At the RPBE//r2SCAN+rVV10 level, the reaction AsH3(g) + Cl* → AsH2* + HCl(g) (exchange with a surface group; the two bonds swap partners) at a surface Si atom on Cl-covered Si(001)-2×1 (2.36 nm² cell) (remark: not checked against measurements) shows a barrier height ΔE‡ referenced to the adsorbed reactant state of 1.87 eV, a TS energy relative to isolated reactants of 1.96 eV and an activation barrier for the reverse reaction, starting from the adsorbed products of 0.54 eV.

According to HSE06-D3(BJ)//r2SCAN+rVV10, the etch step (*N)2(*NH)Si(OCH3) + H2O(g) → (*N)2Si(OCH3)(OH)···*NH2 (H2O adding across the Si-N back bond (to *NH)) on (0001)-oriented β-Si$_3$N$_4$ covered by NH$_2$ and NH species at respective areal densities of 6.0 and 6.0 per nm² (1.50 nm² surface cell) (remark: r2SCAN+rVV10 missed its lab check on barriers) has a ΔE‡ relative to the adsorbed reactants of 2.00 eV, a TS energy relative to isolated reactants of 1.52 eV and a reverse activation energy of 0.60 eV.